Crystal	System	Method	Remark	Energy difference between polarization states (up minus down) [J/m2]
wurtzite Al₀.₆₇Sc₀.₃₃N(0001) capacitor with short-circuited Pt(111) electrodes	8 cation planes thick, ordered alloy with zigzag chains of the rarer cation, fcc Pt strained to fit the film, single domain, with In in place of all the outermost cations at its top interface	PBEsol with a finer k-mesh on r²SCAN+rVV10 geometries	not checked against measurements; an interface reacted	-1.50
short-circuited TiN(111)/ZrO₂(001)/TiN(111) capacitor with a polar Pca2_1 film and Ti-terminated electrodes	8 cation planes thick, rock-salt TiN strained to fit the film, abrupt single-domain model, polarization counted from cubic fluorite, with 1/2 H added for each outermost cation at its top interface	PBEsol on r²SCAN+rVV10 geometries	not checked against measurements	-0.14